Calculated properties

| Compound | Functional | Remark | Reaction energy (each species adsorbed separately) [eV] |
|---|---|---|---|
| dissociation of adsorbed Al(CH3)3F into adsorbed Al(CH3)3 and F on Pt(111) | r2SCAN+rVV10//rev-vdW-DF2 | this method puts whole depositions too far uphill; a bond is so stretched that an adsorbate may be little more than its pieces | 1.82 |